Computed values

1. GeH(GeH₃)₂-GeH₃ germanium cluster model with its Ge-Ge bond oxidized by peroxyacetic acid and HF in aqueous solution, 3 further explicit waters, etchant at 1 mol/L, its parts already together, one-step oxidation: ωB97M-V/SMD//B3LYP-D4 (remark: this method missed its lab check; B3LYP-D4 and ωB97M-V disagree, so the saddle may be misplaced; probably too high, as this functional overestimates saddles with a long O-O bond; ωB97M-V's barriers for Ge and SiGe are far above those from measured etch rates) ΔG‡ at 25 °C (maximum rise in G from the reactants or any prior minimum) 146.5 kJ mol⁻¹, per-bond log10 TST rate (rate in s⁻¹) for 1 M preassociated etchant at T = 25 °C -12.9
2. the aqueous cleavage of the Si-N bond of Si(NH2)2F-N(SiH3)2 (a cluster model of silicon nitride) by H3PO4 with H3O⁺, 3 further explicit waters, etchant at 1 mol/L, its parts already together, associative path: PBE0-D3(BJ)/SMD//B3LYP-D4 (remark: this method missed its lab check; probably overstates the barrier, as another protonated group would leave first; ωB97M-V's Si-N barriers are far below those from measured etch rates) ΔG‡ at 25 °C (maximum rise in G from the reactants or any prior minimum) 24.5 kJ mol⁻¹, per-bond log10 TST rate (rate in s⁻¹) for 1 M preassociated etchant at T = 25 °C 8.5